{"compound": "reaction Ir(C2H4)2(Cp)* → Ir(C2H4)(Cp)* + C2H4* on Ir(111) precovered with 7.4 O per nm²", "system": "surface cell area 1.61 nm²", "method": "harmonic transition-state theory on rev-vdW-DF2", "remark": "this method missed its lab check on clean surfaces' barriers; the barrier may be far too high, as the path may not begin at the reactant's lowest pose; any barrier to entering the layer is left out; DFT didn't follow the whole path; may be too fast, as any rise to the separated fragments isn't counted", "log10 of the reaction probability per collision from the gas (300 °C, if the layer doesn't block it)": -4.1}
{"compound": "monoclinic HfO2", "system": "vacancy-W pair (V_O–W_Hf), charge 0, spin 1, on the O site with 4 Hf at a mean 2.20 Å, about C1 symmetry, nucleus: Hf with 6 O at 2.06 to 2.19 Å, 3.32 Å from the atom with the most spin", "method": "PBEsol on HSE06 geometries", "remark": "hardly checked against measurements for such a metal; the isotropic part lacks core polarization", "isotropic ¹⁷⁷Hf hyperfine coupling a [MHz]": -11.0, "axial ¹⁷⁷Hf hyperfine coupling b (A∥ = a + 2b) [MHz]": -0.84}
{"compound": "H loss from SiHCH3* to give SiCH3* and H* on the Si-terminated (210) facet of HfSi (axis convention b < c < a)", "method": "optB88-vdW//rev-vdW-DF2", "remark": "not checked against measurements", "reaction energy (each species adsorbed separately) [eV]": 0.60}
{"compound": "interstitial N near the interface of SiO2 on Si3N4", "system": "1.1 Å into the amorphous SiO2 from interface 2, bonded to 1 N + 1 Si at charge +1, bonded to 3 Si at charge -3", "method": "DFT (r2SCAN)", "remark": "one site in one model; its depth differs with its charge; the same calculation in HSE06 missed its lab check", "effective correlation energy U (charge 0) [eV]": -0.98}